Calculated properties

r2SCAN+rVV10//rev-vdW-DF2 run on the reaction CH3CH2C* → CH3CHC* + H* on Si-terminated Mo5Si3(110) (remark: the same calculation in rev-vdW-DF2 missed its lab check) finished: transition-state energy relative to the adsorbed reactant = 0.43 eV
rev-vdW-DF2 run on decomposition of surface-bound AlH2(CH2CHCH2) to surface-bound AlH2 and CH2CHCH2 on aluminum-terminated Ni2Al3(10-11) (remark: this method missed its lab check; the barrier may be too low, as DFT didn't follow the whole path) finished: transition-state energy relative to the adsorbed reactant = 0.38 eV, ETS − E(gas-phase reactant) = -2.28 eV
RPBE//rev-vdW-DF2 run on the reaction Ni(tmeda)Cl2* → Ni(CH3N(CH3)CH2CHN(CH3)CH3)Cl2* + H* on Al/Ni-terminated NiAl(110) precovered with 7.3 CH3 per nm², 1.64 nm² cell, tmeda: tetramethylethylenediamine (remark: may be bound too weakly, as this method favours another spin; the reactant is unbound in this method, so this means little) finished: transition-state energy relative to the adsorbed reactant = 2.83 eV
optB88-vdW//rev-vdW-DF2 run on reaction Mo((CH3)3CN)(N(CH3)2)2* → Mo((CH3)3CN)(N(CH3)2)* + N(CH3)2* on Mo/N-terminated β-Mo2N(001) (remark: the same calculation in rev-vdW-DF2 missed its lab check; the program warned about an electronic state; only an estimate, as no saddle converged) finished: transition-state energy relative to the adsorbed reactant = 0.45 eV
optB88-vdW//rev-vdW-DF2 run on surface reaction SiF3I(a) → SiF2I(a) + F(a) on the Si termination of HfSi(210) (unit cell axes b < c < a) (remark: the same calculation in rev-vdW-DF2 missed its lab check; only an estimate, as no saddle converged) finished: transition-state energy relative to the adsorbed reactant = 0.44 eV, ETS − E(gas-phase reactant) = -0.33 eV
RPBE//rev-vdW-DF2 run on surface step Ir(acac)3* → Ir(CH3C(O)CC(CH3)O)(acac)2* + H* on a slab of Ir(111) carrying 11.2 preadsorbed Al atoms per nm², 1.61 nm² cell, acac: acetylacetonate (remark: the surface itself rearranges; the layer rearranges into a higher form than its reference, and a lower one may exist; the search may have missed a lower arrangement of the layer; the reactant is unbound in this method, so this means little) finished: transition-state energy relative to the adsorbed reactant = 1.42 eV
r2SCAN+rVV10//rev-vdW-DF2 run on SiHCl3* → SiCl3* + H* over Si-terminated tetragonal MoSi2(112) in the presence of 8.1 CO per nm², 1.24 nm² surface supercell (remark: the same calculation in rev-vdW-DF2 missed its lab check on clean surfaces' barriers; the surface itself rearranges; the layer rearranges into a lower form than its reference; an adsorbed state may be short-lived; the layer has a lower arrangement that the search missed; counts from the reactant's rearranged layer; the top may be too high, as its layer is in a higher form than the reactant's; may include a further rebuilding of the surface; only an estimate, as no saddle converged) finished: transition-state energy relative to the adsorbed reactant = 0.81 eV
optB88-vdW//rev-vdW-DF2 run on decomposition of surface-bound MoO2Br2 to surface-bound MoOBr2 and O on Mo(321) with 5.4 coadsorbed Al atoms per nm², 1.11 nm² surface supercell (remark: the same calculation in rev-vdW-DF2 missed its lab check on clean surfaces' barriers; it may split as it lands) finished: transition-state energy relative to the adsorbed reactant = 0.35 eV